DFT results

ZrSnSe4 in #164, temperature: 300; Boltzmann equation in r2SCAN+rVV10; average lattice thermal conductivity at 300 K (r2SCAN+rVV10) 7.1 W m-1 K-1; lowest principal lattice thermal conductivity at 300 K from the phonon Boltzmann equation with r2SCAN force constants 1.29 W m-1 K-1; ratio of largest to smallest principal lattice thermal conductivity at 300 K from the phonon Boltzmann equation at the r²SCAN level 7.72; average phonon broadening relative to mode frequency at 300 K from the BTE with the r2SCAN functional 1.73 %; proportion of κL due to wave-like phonon tunnelling at 300 K (Boltzmann equation, r2SCAN) 1.62 %
MgGa2S4 in I-4, temperature: 300; Boltzmann equation in r2SCAN+rVV10; average lattice thermal conductivity at 300 K (r2SCAN+rVV10) 10.17 W m-1 K-1; lowest principal lattice thermal conductivity at 300 K from the phonon Boltzmann equation with r2SCAN force constants 8.76 W m-1 K-1; ratio of largest to smallest principal lattice thermal conductivity at 300 K from the phonon Boltzmann equation at the r²SCAN level 1.48; average phonon broadening relative to mode frequency at 300 K from the BTE with the r2SCAN functional 0.80 %; proportion of κL due to wave-like phonon tunnelling at 300 K (Boltzmann equation, r2SCAN) 1.00 %